Simulation summary

crystal  symmetry  theory  minimum optical phonon frequency ω$_{min}$ at the Γ point (imaginary modes negative) [1/cm]
AgSn$_{3}$  P-3m1, trigonal  r²SCAN  -31.22